Calculations on a surface Zr atom (bonded to 7 O, and to N of the adsorbate; 1.1 Å below the adsorbate-free surface's top heavy atom) beside the adsorbed product of the step O-H* + O-Hf(C5H5)(NMe2)2* → (O)2Hf(C5H5)(NMe2)* + HNMe2 (earlier: HfCp(NMe2)3 binds at O-H and loses NMe2 as HNMe2) on hydroxylated m-ZrO2(-111) slab with 4.5 bridge-bonded OH per nm² of surface (coverage 0.75 per nm²) with PBEsol ΔSCF on r2SCAN+rVV10 geometries (remark: its lab check passed, but had no case like this; its calibration, in a metal, may not carry over; the product may have lower forms; less sure for a transition metal in a compound) yield a Zr 3d5/2 binding energy (referenced to the vacuum level of the adsorbate-free surface, calibrated to one measured line) of 186.01 eV.